thermal ALD of Mo5Si3 on Si-terminated Mo5Si3(110) from Mo(CO)6, then SiH2Cl2 (doses: 10 Pa for 2 s then 100 Pa for 10 s, with 5 s purges) was studied in a mean-field microkinetic model on r2SCAN+rVV10//rev-vdW-DF2 (worse than guessing on published processes) (remark: this model missed its lab check; growth from the precursor alone may be false; the model has no sink for the precursor's carbon, so any that stays limits growth; some by-products' volatility is assumed; unlimited, CVD-like growth from an endless supply of gas, off the film's composition), where its net areal density of Mo atoms added per cycle at 400 °C equals 0.21 atoms/nm² and its net areal density of Si atoms added per cycle at 400 °C equals 0.43 atoms/nm². thermal ALD of MoSi2 on Mo/Si-terminated tetragonal MoSi2(110) from MoI4, then Si2Cl6, then H2 (doses: 10 Pa for 2 s then 100 Pa for 10 s then 100 Pa for 10 s, with 5 s purges) was studied in a mean-field microkinetic model on rev-vdW-DF2 (worse than guessing on published processes) (remark: this model missed its lab check; growth from the precursor alone may be false; some by-products' volatility is assumed; self-limited growth; the outcome rests on a by-product's vapour pressure, which is very unsure), where its net areal density of Mo atoms added per cycle at 400 °C equals 6.0 atoms/nm² and its net areal density of Si atoms added per cycle at 400 °C equals 12 atoms/nm². Within a mean-field microkinetic model on optB88-vdW//rev-vdW-DF2 (worse than guessing on published processes), thermal ALD of Mo on Mo(110) from Mo(CH2CHCHCH2)3, then O2, then CH3OH (doses: 10 Pa for 2 s then 100 Pa for 10 s then 100 Pa for 10 s, with 5 s purges) (remark: this model missed its lab check; the precursor already loosens a ligand as it lands; the model has no sink for the precursor's carbon, so any that stays limits growth; saturation is unsure, as dense layers rebuild the surface; self-limited growth; not yet steady) is found to have a net areal density of Mo atoms added per cycle at 200 °C of 0.85 atoms/nm². thermal MoI4/NH3 ALD of Mo2N on β-Mo2N(001) with Mo/N termination (doses: 10 Pa for 2 s then 100 Pa for 10 s, with 5 s purges) was studied in a mean-field microkinetic model on optB88-vdW//rev-vdW-DF2 (worse than guessing on published processes) (remark: this model missed its lab check; the model lacks some of a nitride's states, so a lack of growth may be false; growth from the precursor alone may be false; saturation is unsure, as dense layers rebuild the surface; self-limited growth, off the film's composition), where its net areal density of Mo atoms added per cycle at 300 °C equals 3.6 atoms/nm² and its net areal density of N atoms added per cycle at 300 °C equals 3.6 atoms/nm².